Simulation summary

In7P5As2 (space group R3m) (+1.2% uniaxial strain along [0001]) was studied in GGA-PBEsol, where its energy relative to the unstrained cell equals 1.152 meV/atom and its uniaxial stress, positive in tension equals 1.198 GPa.
Within WC, cubic SrTiO3 (space group Pm-3m) (-3% biaxial strain in the (001) plane) is found to have an energy relative to the unstrained cell of 29.30 meV/atom and a mean in-plane stress, positive in tension of -13.91 GPa.
Li2Ag3 (space group No. 139) (ε_biax = +2.4% in the (001) plane) was studied in GGA-PBEsol, where its energy relative to the unstrained cell equals 3.007 meV/atom and its mean in-plane stress, positive in tension equals 1.339 GPa.
ScGaAl2N4 (space group No. 111) (ε_biax = -1.6% in the (001) plane) was studied in PET-MAD-S 1.6 (machine-learned potential), where its energy relative to the unstrained cell equals 4.434 meV/atom and its mean in-plane stress, positive in tension equals -3.915 GPa.
ordered Sc0.75In0.25N (space group No. 166) (ε_biax = +0.8% in the (0001) plane) was studied in PET-MAD-S 1.6 (machine-learned potential), where its energy relative to the unstrained cell equals 2.107 meV/atom and its mean in-plane stress, positive in tension equals 3.587 GPa.
Within SevenNet-l3i5 (machine-learned potential), hexagonal-diamond germanium (space group No. 194) (ε_biax = +3.6% in the (0001) plane) is found to have an energy relative to the unstrained cell of 17.35 meV/atom and a mean in-plane stress, positive in tension of 3.040 GPa.
Within GGA-PBE, Sr2HgB2O6 (space group No. 166) (ε_biax = -2% in the (0001) plane) is found to have an energy relative to the unstrained cell of 7.977 meV/atom and a mean in-plane stress, positive in tension of -4.825 GPa.
Within GGA-PBEsol, ordered Si0.5Sn0.5 (space group No. 44) (-2% [100] uniaxial strain) is found to have an energy relative to the unstrained cell of 3.394 meV/atom and a uniaxial stress, positive in tension of -2.023 GPa.
Within MACE-MPA-0 (machine-learned potential), NaCl-type tin monophosphide (-4.5% [001] uniaxial strain) is found to have an energy relative to the unstrained cell of 28.65 meV/atom and a uniaxial stress, positive in tension of -10.34 GPa.
Within SevenNet-l3i5 (machine-learned potential), Fe2CoPd (space group No. 123) (-1.2% [001] uniaxial strain) (remark: doubtful: it relaxed to a cell whose proportions differ from the given one's by over 8%) is found to have an energy relative to the unstrained cell of 0.500 meV/atom and a uniaxial stress, positive in tension of -0.989 GPa.
Within GGA-PBEsol, an isolated sheet of ZrSnSe2Te2 (+4.8% uniaxial strain along the shortest lattice vector) (remark: doubtful) is found to have an energy relative to the unstrained cell of 15.02 meV/atom.
Within MACE-MPA-0 (machine-learned potential), BaTiO3 (space group Amm2) (+2% biaxial strain in the (001) plane) is found to have an energy relative to the unstrained cell of 9.580 meV/atom and a mean in-plane stress, positive in tension of 5.426 GPa.
Within DFT-LDA, SrCuNiAs2 (space group I-4m2) (+3% uniaxial strain along [100], other dimensions held) (remark: doubtful: it includes the strain energy of another functional's geometry) is found to have an energy relative to the unstrained cell of 17.40 meV/atom.
ordered Si0.5Ge0.5 (space group No. 160) (ε_biax = -0.5% in the (11-20) plane) was studied in Tersoff (force field), where its energy relative to the unstrained cell equals 0.636 meV/atom and its mean in-plane stress, positive in tension equals -0.964 GPa.
Within PET-MAD-S 1.6 (machine-learned potential), Ga2AlN3 (space group No. 8) (uniaxial ε_[100] = +3%, ε⊥ = 0) is found to have an energy relative to the unstrained cell of 10.89 meV/atom and a uniaxial stress, positive in tension of 10.16 GPa.
Within PET-OMat-S (machine-learned potential), GaN (gallium(III) nitride) (ε_biax = +0.75% in the (0001) plane) is found to have an energy relative to the unstrained cell of 1.765 meV/atom and a mean in-plane stress, positive in tension of 3.123 GPa.